* nickel zirconium selenide (NiZrSe$_2$) (space group P3m1, no. 156): r2SCAN meta-GGA density 5.61 g/cm^3, atomisation energy per atom 4.94 eV atom⁻¹
* ZrTe3 (space group P21/m): r²SCAN+rVV10 density 6.67 g/cm^3, atomisation energy per atom 4.20 eV atom⁻¹, DOS at E$_F$ 0.297 per eV per atom [expt.: density 6970 kg/m³, or 6.97 g/cm³]
* Cl$_4$Cu$_2$I$_2$Zn (space group P2, no. 3): r²SCAN+rVV10 density 3.46 g/cm^3, ΔE vs. competing phases 182 meV per atom, atomisation energy per atom 2.63 eV atom⁻¹
* KLiTe (space group P4/nmm): r²SCAN+rVV10 density 3.25 g/cm^3, ΔE vs. competing phases -68 meV per atom, atomisation energy per atom 2.94 eV atom⁻¹